First-principles data

r²SCAN+rVV10 predicts that ZrTaC2 (space group P4/mmm) has a DOS near E_F (about ±0.2 eV) of 0.268 states/eV per atom and a Fermi velocity averaged over the Fermi surface of 8.010 10⁵ m/s.
PW91 predicts that rock-salt InAs (space group Fm-3m) has a DOS near E_F (about ±0.2 eV) of 0.608 states/eV per atom and a Fermi velocity averaged over the Fermi surface of 8.017 10⁵ m/s.
LDA gives ordered HgS₀.₅Se₀.₅ (space group R-3m, #166) a DOS near E_F (about ±0.2 eV) of 0.429 states/eV per atom, a Fermi velocity averaged over the Fermi surface of 5.479 10⁵ m/s, a shear modulus (VRH average) of 29.90 GPa, a Hill-averaged Young's modulus of 81.22 GPa, a C33 of 124.5 GPa and a C44 of 39.60 GPa.
LDA gives SrTaNb₂O₆ (space group Amm2, #38) (-3% biaxial strain in the (100) plane) a DOS near E_F (about ±0.2 eV) of 0.415 states/eV per atom, a strain energy of 26.38 meV/atom and an average of the two in-plane principal stresses (tension taken as positive) of -11.73 GPa.